We ran r²SCAN molecular dynamics on the recoil ejection of Al from the surface of clean Al(111) surface after addition of 7.3 O/nm² (kick along the outward normal to Al, 8 Al-Al and 2 Al-O bonds to the surface, 0.70 Å below the highest atom, 0.83 nm² cell at 0 K) (remark: this method missed its lab check on differences between elements' cohesive energies; from the kinematics of one elastic head-on hit from behind, so not a sputtering threshold) and found that its lowest helium-ion bombardment energy capable of producing the threshold recoil is 15.3 eV, its lowest neon-ion bombardment energy capable of producing the threshold recoil is 7.04 eV, its lowest argon-ion bombardment energy capable of producing the threshold recoil is 7.16 eV, its lowest krypton-ion bombardment energy capable of producing the threshold recoil is 9.35 eV, its lowest xenon-ion bombardment energy capable of producing the threshold recoil is 12.2 eV and its minimum incident electron energy to transfer the threshold recoil energy is 78.7 keV. When the recoil ejection of Hf from the surface of initially bare monoclinic HfO2(-111), then modified (added HF: 0.8 per nm²) (kick along the outward normal to the Hf atom, which has 6 Hf-O and 1 Hf-F bonds to the surface and lies 1.71 Å below the highest atom, 1.31 nm² cell at 0 K) is calculated with r²SCAN molecular dynamics (remark: not checked against measurements; may be off, as the trajectory didn't conserve energy well; it passes close to another atom; from the kinematics of one elastic head-on hit from behind, so not a sputtering threshold), the lowest helium-ion bombardment energy capable of producing the threshold recoil is 282 eV, the lowest neon-ion bombardment energy capable of producing the threshold recoil is 66.3 eV, the lowest argon-ion bombardment energy capable of producing the threshold recoil is 40.5 eV, the lowest krypton-ion bombardment energy capable of producing the threshold recoil is 27.8 eV, the lowest xenon-ion bombardment energy capable of producing the threshold recoil is 24.8 eV and the minimum incident electron energy to transfer the threshold recoil energy is 997 keV. When the recoil ejection of Zr from the surface of bare (100)-oriented ZrN surface (Zr atom 0.14 Å below the topmost atom, with 5 Zr-N bonds to the surface, recoil along the outward surface normal, 0.84 nm² cell, 0 K) is calculated with r²SCAN molecular dynamics (remark: not checked against measurements; the free atom's calculated spin isn't the real one's; from the kinematics of one elastic head-on hit from behind, so not a sputtering threshold), the lowest helium-ion bombardment energy capable of producing the threshold recoil is 61.2 eV, the lowest neon-ion bombardment energy capable of producing the threshold recoil is 16.6 eV, the lowest argon-ion bombardment energy capable of producing the threshold recoil is 11.6 eV, the lowest krypton-ion bombardment energy capable of producing the threshold recoil is 9.88 eV, the lowest xenon-ion bombardment energy capable of producing the threshold recoil is 10.2 eV and the minimum incident electron energy to transfer the threshold recoil energy is 314 keV. We ran r²SCAN molecular dynamics on the recoil ejection of Br from the surface of (100) silicon substrate, originally bare with buckled dimers in a p(2×2) pattern, that has taken up 1.7 × 10¹⁴ Br atoms cm⁻² (T = 0 K, cell area A = 1.18 nm², outward recoil ⊥ surface, outermost Br bound to 1 surface Si) (remark: this method missed its lab check on differences between elements' cohesive energies; from the kinematics of one elastic head-on hit from behind, so not a sputtering threshold) and found that its lowest helium-ion bombardment energy capable of producing the threshold recoil is 26.2 eV, its lowest neon-ion bombardment energy capable of producing the threshold recoil is 7.40 eV, its lowest argon-ion bombardment energy capable of producing the threshold recoil is 5.36 eV, its lowest krypton-ion bombardment energy capable of producing the threshold recoil is 4.77 eV, its lowest xenon-ion bombardment energy capable of producing the threshold recoil is 5.06 eV and its minimum incident electron energy to transfer the threshold recoil energy is 151 keV. We ran r²SCAN molecular dynamics on the recoil ejection of N from the surface of initially bare Mo(100), then modified (added N: 10.1 per nm²) (kick along the outward normal to the N atom, which has 5 N-Mo bonds to the surface and is outermost, 0.79 nm² cell at 0 K) (remark: this method missed its lab check on differences between elements' cohesive energies; from the kinematics of one elastic head-on hit from behind, so not a sputtering threshold) and found that its lowest helium-ion bombardment energy capable of producing the threshold recoil is 11.2 eV, its lowest neon-ion bombardment energy capable of producing the threshold recoil is 8.03 eV, its lowest argon-ion bombardment energy capable of producing the threshold recoil is 10.1 eV, its lowest krypton-ion bombardment energy capable of producing the threshold recoil is 15.8 eV, its lowest xenon-ion bombardment energy capable of producing the threshold recoil is 22.3 eV and its minimum incident electron energy to transfer the threshold recoil energy is 47.4 keV. We ran r²SCAN molecular dynamics on the recoil ejection of S from the surface of initially bare Cu(111), then modified (added S: 6.1 per nm²) (kick along the outward normal to the S atom, which has 3 S-Cu bonds to the surface and is outermost, 0.66 nm² cell at 0 K) (remark: this method missed its lab check on differences between elements' cohesive energies; from the kinematics of one elastic head-on hit from behind, so not a sputtering threshold) and found that its lowest helium-ion bombardment energy capable of producing the threshold recoil is 11.8 eV, its lowest neon-ion bombardment energy capable of producing the threshold recoil is 4.90 eV, its lowest argon-ion bombardment energy capable of producing the threshold recoil is 4.70 eV, its lowest krypton-ion bombardment energy capable of producing the threshold recoil is 5.80 eV, its lowest xenon-ion bombardment energy capable of producing the threshold recoil is 7.36 eV and its minimum incident electron energy to transfer the threshold recoil energy is 63.9 keV. When the recoil ejection of F from the surface of initially bare cubic TaN(100), then modified (added F: 5.2 per nm²) (T = 0 K, cell area A = 0.77 nm², outward recoil ⊥ surface, outermost F bound to 1 surface Ta) is calculated with r²SCAN molecular dynamics (remark: not checked against measurements; the fragment may still share charge with the slab where its flight was stopped; r2SCAN probably overstates the slab's magnetism; from the kinematics of one elastic head-on hit from behind, so not a sputtering threshold), the lowest helium-ion bombardment energy capable of producing the threshold recoil is 10.4 eV, the lowest neon-ion bombardment energy capable of producing the threshold recoil is 6.01 eV, the lowest argon-ion bombardment energy capable of producing the threshold recoil is 6.87 eV, the lowest krypton-ion bombardment energy capable of producing the threshold recoil is 9.96 eV, the lowest xenon-ion bombardment energy capable of producing the threshold recoil is 13.6 eV and the minimum incident electron energy to transfer the threshold recoil energy is 49.6 keV. We ran r²SCAN molecular dynamics on the recoil ejection of Ti from the surface of bare TiN(111), ending in Ti (outermost Ti atom with 3 Ti-N bonds to the surface, recoil along the outward surface normal, 0.93 nm² cell, 0 K) (remark: not checked against measurements; r2SCAN probably overstates the slab's magnetism; the free atom's calculated spin isn't the real one's; from the kinematics of one elastic head-on hit from behind, so not a sputtering threshold) and found that its lowest helium-ion bombardment energy capable of producing the threshold recoil is 24.6 eV, its lowest neon-ion bombardment energy capable of producing the threshold recoil is 8.41 eV, its lowest argon-ion bombardment energy capable of producing the threshold recoil is 7.07 eV, its lowest krypton-ion bombardment energy capable of producing the threshold recoil is 7.58 eV, its lowest xenon-ion bombardment energy capable of producing the threshold recoil is 8.96 eV and its minimum incident electron energy to transfer the threshold recoil energy is 135 keV.